Simulation summary

Ti₂N₂O [I4/mmm] was studied in PET-OMAD-S (machine-learned potential), where its atomic volume equals 13.9 Å³ per atom.
Within SCAN, Sn7C [Pmm2] is found to have a density of states within about 0.2 eV of the Fermi energy of 0.196 states/eV per atom.
Within HSE, TaNb₆Au [Pm3̄] (remark: without LO-TO splitting) is found to have a maximum zone-center phonon frequency (no LO-TO splitting) of 251 cm^-1.
Within PET-OMat-S+D3(BJ) (machine-learned potential), Li₂AcGaSe₃S [Cm] is found to have an E_f of -1.37 eV/atom.
Within GGA-PBEsol, InGa₂BSb₃P [Cm] (at the lattice parameters of InGa₂BAs₃P) (remark: without LO-TO splitting) is found to have a maximum zone-center phonon frequency (no LO-TO splitting) of 705 cm^-1.
Ba₅SrB₂P₂O₆ [P6̄m2] was studied in MACE-MPA-0 (machine-learned potential), where its isotropic aggregate V_S equals 2.563 km s⁻¹ and its Debye temperature (elastic) equals 303.3 K.
Within r²SCAN, V₂Zn₂C [R3̄m] is found to have a theoretical band gap of 0.00 eV.
Within mBJ, AgPbP [R3m] is found to have a CBM effective mass of 0.11 m_0.
Within MGGAC, α-Pt₂Si (+1.8% [110]/[001] shear strain) is found to have a density of states within about 0.2 eV of the Fermi energy of 0.238 states/eV per atom and an average band velocity magnitude at E_F of 11.04 10⁵ m/s.
Within rVV10, P8SeS3 [P1] is found to have a Hill-averaged shear modulus G_H of 16.81 GPa, a modulus of elasticity (Hill average) of 41.03 GPa, a Γ-point frequency of the computational cell's topmost phonon branch of 493.4 cm^-1, a formation energy referenced to the C2/m phases of P₂Se and P₂S of 0.332 meV per atom and a polycrystalline Poisson's ratio ν (Hill average) of 0.220.
Sr3ZnN2O [P4/mmm] was studied in GGA-PBEsol (remark: doubtful), where its static k value equals 19.6.
Within r²SCAN, Na₃RbAg₂Bi₂ [Pm] (remark: doubtful) is found to have an ε_∞ (isotropic average) of 10.63 and a directionally averaged long-wavelength refractive index of 3.260.
Within GGA-PBEsol, TiGa₂Al [I4/mmm] is found to have an elastic stiffness coefficient c13 of 54.47 GPa, an elastic stiffness coefficient c33 of 214.0 GPa, an elastic stiffness coefficient c44 of 86.83 GPa, an orientationally averaged unscreened plasma frequency of 4.417 eV, a Drude plasma frequency for light polarized in the basal plane of 4.511 eV and a c-axis Drude plasma frequency of 4.221 eV.
InAlPSb [Cm] was studied in GGA-PBEsol, where its Hill-averaged shear modulus G_H equals 30.26 GPa, its modulus of elasticity (Hill average) equals 77.65 GPa, its polycrystalline Poisson's ratio ν (Hill average) equals 0.283, its Vickers hardness predicted by an empirical model equals 4.569 GPa, its longitudinal wave speed c_L in a polycrystal equals 4.695 km s⁻¹ and its isotropic aggregate V_S equals 2.582 km s⁻¹.
Within N12, Ru3IrGeSi3 [R3] is found to have an atomic volume of 13.4 Å³ per atom.
Sr₂CdCu [R3m] was studied in GGA-PBEsol, where its theoretical band gap equals 0.00 eV.